Formula  System  Functional  Electron work function [eV]
Y$_3$PtZn$_3$Si$_2$ (yttrium platinum zinc silicide)  film with its surfaces parallel to the (10$\bar{1}$0) planes, slab thickness of about 12 Å, indexed in the ordered cell, Y atoms nearest the surface replaced with La  AM05  2.1